First-principles data

monoclinic (P21/c) ZrO2 with La on 6.25% of the cation sites, compensating vacancies on 1.56% of the O sites and uncompensated vacancies on 1.56% of the O sites, stress-free, one quasi-random Zr30La2O62 cell
functional: r2SCAN+rVV10
remark: the gap is narrow, which makes responses unsure
effective polar-mode frequency: 333 cm-1

low-density a-InGaZnO4 model with ρ = 5.53 g·cm⁻³, In atom (neighbours O at 2.05, 2.09, 2.16 and 2.21 Å; nearest metal Ga at 3.13 Å; 2.09 Å from the defect) at an O vacancy (charge +1; the missing O was bonded to 1 In, 1 Ga and 1 Zn; nearest metals Ga at 1.9 Å, In at 2.1 Å, Zn at 2.7 Å, Zn at 2.8 Å and Zn at 3.4 Å)
functional: LAK on r2SCAN geometries
remark: not checked against measurements; a learned potential made the glass; it may ionize in a larger cell; the isotropic part lacks core polarization; this form is never the stable one in HSE06
¹¹⁵In isotropic hyperfine coupling constant: 844 MHz
weakest principal hyperfine coupling to the indium-115 nucleus: 809 MHz
principal ¹¹⁵In hyperfine coupling constant of intermediate magnitude: 812 MHz
strongest principal hyperfine coupling to the indium-115 nucleus: 910 MHz

Mo(110) with one threefold-site O atom per two top-layer Mo atoms (2×1 periodicity), C atom (bonded to 2 O and C) of intact adsorbed acetic acid, coverage 0.89 × 10¹⁴ cm⁻²
functional: RPBE ΔSCF on r2SCAN+rVV10 geometries
BE(C 1s) relative to the Fermi edge with single-line experimental calibration: 287.43 eV

SiCl3CH3* → SiCl2CH3* + Cl* on Cu(111)
functional: rev-vdW-DF2
remark: not checked against measurements
surface reaction energy ΔE, each adsorbate in its own cell: -0.50 eV

one F atom on defective freestanding ML h-BN (single V_B), TS geometry for crossing the membrane
functional: HSE06-D3(BJ) on r2SCAN+rVV10 geometries
size of the largest atomic moment that opposes the main one (in its PAW sphere): 0.64 μB
size of the largest atomic moment (in its PAW sphere): 0.64 μB
theoretical occupied–unoccupied gap at the Brillouin-zone centre (71-atom periodic sheet): 3.61 eV

the reaction ScCl* → Sc* + Cl* on Sc/Si-terminated ScSi(010) (axes c < a < b)
functional: RPBE//rev-vdW-DF2
remark: this method puts whole depositions too far uphill; the program warned about an electronic state
surface reaction energy ΔE, each adsorbate in its own cell: 0.58 eV

bare RuAl(110), surface Ru atom (bonded to 6 Al and 4 Ru, and to 2 Cl of the adsorbate; 0.2 Å above the adsorbate-free surface's top heavy atom) beside reacted InCl3 (split into ClIn (on Ru) and 2 × Cl (on Al and Ru)), coverage 1.00 per nm²
functional: RPBE ΔSCF on r2SCAN+rVV10 geometries
remark: its lab check passed, but had no case like this; other products may be lower
ΔBE(Ru 3d5/2) vs. the substrate peak: 0.18 eV

a-SiO2 with 4.1 surface OH sites per nm², band of the torsion of OH bonded to Si (the lower in wavenumber of 2 such; one mode per cell) at the reacting site after the step O-H* + HfCl4 → O-HfCl3* + HCl, 1.5 nm² surface cell
functional: PBEsol
remark: not checked against measurements; one small patch, and a learned potential made the glass; the product may have lower forms; less sure, as it couples to atoms that were held; rough, from few k-points
total in-plane IR intensity per cell (both components added): 130 km/mol